{"compound": "amorphous GaZnO_x (Ga/Zn = 1/2)", "system": "O atom (neighbours Ga at 1.81 Å (which has 4 O), Ga at 1.83 Å (4 O), Zn at 1.99 Å (4 O)), defect-free, quenched sample 1, 1 eV broadening, energy scale calibrated to ZnO's measured peak", "method": "LAK with a full core hole on r2SCAN geometries", "remark": "such values missed their lab check; a learned potential made the glass", "rising-edge energy at 0.25 Mb in the O K-edge absorption spectrum [eV]": 532.73, "spectral centroid Ec of the oxygen K-edge absorption in the range 528 to 548 eV [eV]": 538.52, "E_peak (O K-edge XAS, peak 1 of 3) [eV]": 535.2, "O K-edge XAS peak position (peak 2 of 3) [eV]": 538.4, "energy of the 3rd of 3 peaks in the O K-edge XAS spectrum [eV]": 543.2}
{"compound": "bare NiSi(010), in the setting Pnma, whose b is the shortest axis", "system": "C atom (bonded to H and 2 C; one of 2 alike) of intact adsorbed CoCp2, coverage 0.89 per nm²", "method": "r2SCAN ΔSCF on r2SCAN+rVV10 geometries", "remark": "not checked against measurements; the thin slab distorts; the surface is metastable, as it has a lower form; partly dissociated, with a bond stretched by over 18%; a bond of the surface opens", "C 1s BE shift from C with 4 bonded H neighbors in CH₄ vapor (WF of the adsorbate-free surface added) [eV]": -1.94, "initial-state C 1s binding energy shift (vs. C bound to 4 H in gaseous CH₄, work function of the adsorbate-free surface added) [eV]": 1.73, "final-state (FS) term of the C 1s CLS (ref. C bound to 4 H in CH₄ gas, adsorbate-free surface WF added) [eV]": -3.67}
{"compound": "clean (110)-oriented InAs surface", "system": "reaction AsH3(g) → AsH2* + H* (dissociative adsorption; AsH2 goes to the In atom and H to the As atom) at two bonded surface atoms (bare In and bare As), 1.57 nm² cell", "method": "transition-state theory on RPBE//r2SCAN+rVV10", "remark": "r2SCAN+rVV10 missed its lab check on barriers", "base-10 logarithm of the per-site rate (s⁻¹, per free site) of barrier crossing from the gas at 1 Torr and 400 °C": -5.9, "base-10 logarithm of the per-site rate (s⁻¹, per free site) of barrier crossing from the gas at 1 Torr and 550 °C": -4.3, "base-10 logarithm of the per-site rate (s⁻¹, per free site) of barrier crossing from the gas at 1 Torr and 700 °C": -3.1}
{"compound": "amorphous Ga-Zn oxide (Ga:Zn = 5:1)", "system": "Ga atom (bonded to 4 O at 1.80 to 1.87 Å), defect-free, quenched sample 7", "method": "r2SCAN meta-GGA", "remark": "such values missed their lab check; a learned potential made the glass", "⁷¹Ga C_Q [MHz]": -7.9, "quadrupole asymmetry parameter η": 0.51}
{"compound": "vacancy on the Ga site near the interface of HfO₂ and GaAs (110)", "system": "5.0 Å into the GaAs from interface 2, the lower (110) face of GaAs against HfO2, at a site bonded to 4 As", "method": "HSE06 hybrid DFT", "remark": "one site in one model; the defect moves or rebonds away from this site; this method missed its lab check", "effective U for charge state +2 [eV]": -0.63, "effective U for charge state +1 [eV]": 1.23}
{"compound": "CH₃CHCH on the (100) surface of iridium", "method": "rev-vdW-DF2", "remark": "some starts fell apart, so it may be short-lived", "adsorbate net charge from Bader charge analysis [e]": -0.21, "adsorption-induced work function change at a coverage of one adsorbate per 1.19 nm² [eV]": -0.60, "highest harmonic vibrational frequency of the adsorbate [cm-1]": 3020}
{"compound": "the aqueous cleavage of the Sn-N bond of SnF3-NHSn(OH)3 (a cluster model of the oxidised surface of a nitride of Sn) by HF with H3O⁺", "system": "3 further explicit waters, etchant at 1 mol/L, its parts already together, a path on which the metal first binds the new group", "method": "ωB97M-V/SMD//B3LYP-D4", "remark": "this method missed its lab check; the change with temperature is unreliable; the metal has fewer neighbors than in many solids, so may react far more easily than its film; the metal may hold too few waters; ωB97M-V's barriers on metals are below measured ones; forms with a further bridge, which can be much lower, were left out", "Gibbs free energy of activation ΔG‡ at 80 °C for the greatest climb from the reactants or any previously reached minimum [kJ/mol]": 87.5, "lg(k/s⁻¹) per bond from Eyring theory at 80 °C and c(preassociated etchant) = 1 mol/L": -0.1}
{"compound": "polar orthorhombic ZrO₂ (space group Pca2₁)", "system": "(101) film at -1% biaxial strain, uniform polarization reversal through the tetragonal structure", "method": "DFT (PBEsol)", "remark": "not checked against measurements", "switching barrier Eb [meV per formula unit]": 44.9, "half the switched polarization along c [μC/cm²]": 56.9}
{"compound": "•N≡Ga3 dangling bond with an added H, near the interface of Si₃N₄ on polar-face GaN", "system": "1.1 Å into the GaN from interface 2, the N face, (000-1), of GaN against Si3N4", "method": "HISS", "remark": "one site in one model; a lower structure may be missing; not checked against measurements", "energy of reaction for passivation, with the atomic chemical potential fixed by H₂ molecules and EF at the centre of the GaN band gap (negative if energy is released) [eV]": -2.46}
{"compound": "monoclinic hafnium oxide", "space_group": "P2₁/c, No. 14", "system": "nitrogen–nitrogen defect pair (N_O–N_O), in its lowest form at each charge", "method": "HSE06 hybrid DFT", "remark": "the spin is unsure; the supercell may bias an open shell's anisotropy; its two charges lie on unlike sites or axes; not checked against measurements", "(+3/+2) charge transition level above the VBM at -1.5% hydrostatic volume change [eV]": 2.092, "(+3/+2) charge transition level above the VBM at +1.5% hydrostatic volume change [eV]": 2.123, "(+3/+2) charge transition level above the VBM at -2% biaxial strain in the (001) plane [eV]": 2.180, "(+3/+2) charge transition level above the VBM at +2% biaxial strain in the (001) plane [eV]": 2.060, "defect level E(+3/+2) − Ev, uniaxially stressed along [100] to -1% strain [eV]": 2.112, "defect level E(+3/+2) − Ev, uniaxially stressed along [100] to +1% strain [eV]": 2.079}
{"compound": "reaction MoH2Cp2* + H* → MoH2(Cp)* + CpH* on Mo(110) precovered with 4.6 H per nm²", "system": "1.75 nm² cell", "method": "harmonic transition-state theory on RPBE//rev-vdW-DF2", "remark": "an adsorbate's ring lies on the surface, and has nearly left its metal; the barrier may be too low, as DFT didn't follow the whole path; DFT didn't follow the whole path; may be too fast, as any rise to the separated fragments isn't counted", "log10 of the forward rate constant in site⁻¹ s⁻¹ at 200 °C and unit coverages": 0.8, "log10 of the forward rate constant in site⁻¹ s⁻¹ at 300 °C and unit coverages": 2.9}
{"compound": "amorphous SiO2 with 4.1 OH per nm²", "system": "C atom (in C6H18N3Sn; bonded to 3 H and N; one of 6 alike) of the adsorbed product of the step O-H* + Sn(NMe2)4 → O-Sn(NMe2)3* + HNMe2, coverage 0.69 per nm²", "method": "PBEsol ΔSCF on r2SCAN+rVV10 geometries", "remark": "its lab check passed, but had no case like this; one small patch, and a learned potential made the glass; the surface is metastable, as it has a lower form; the product may have lower forms", "EB(C 1s) (adsorbate-free surface E_vac = 0, calibrated to one experimental line) [eV]": 291.34}